[DFT-r2SCAN] Ba2Fe3AgO6 in Fmmm: net magnetic moment μ = 0.0 Bohr magnetons per atom
[DFT-PBE] L12 TaCo3: bulk modulus K = 248 GPa
[PET-OMat-S+D3(BJ) (machine-learned potential)] Br1 Cl2 Cs3 in Immm: volume per atom = 44 Å^3/atom
[MACE-MPA-0 (machine-learned potential)] Ba3 O9 Pb2 Zr1 in P4/mmm: G_VRH = 61.49 GPa, VRH-averaged elastic modulus E = 156.1 GPa, ν (Hill average) = 0.270, isotropic aggregate V_P = 5.169 km/s, polycrystalline transverse sound velocity = 2.903 km/s, elastic Debye temperature θ_D = 380.8 K
[DFT-PBE] Mg3 O4 Zn1 in P-43m, (001)-plane biaxial strain: -1.5%, cell clamped out of plane: E_strained − E_unstrained = 4.796 meV per atom, average in-plane stress (tensile positive) = -4.026 GPa
[DFT-PBEsol] Al1 I2 Pd5, 2D slab, ε_yy = +1.5%, other strain components zero, y in-plane and ⊥ shortest lattice vector: E_vac − E_F = 4.3 eV
[DFT-PBEsol] Ge3 Pd6 Si3 Zr1 in P-6m2: a = 5.415 Å, lattice parameter c = 7.919 Å, density ρ = 8.522 g/cm3, average nearest-neighbor distance ⟨d_NN⟩ = 2.508 Å
[DFT-PBEsol] Ge4 Ni3 Pd1 in Pm, -3% strain along [100], no Poisson relaxation: average nearest-neighbor distance ⟨d_NN⟩ = 2.343 Å, minimum first-shell distance around Ge = 2.279 Å, distance from germanium to the furthest atom in its first coordination sphere = 2.767 Å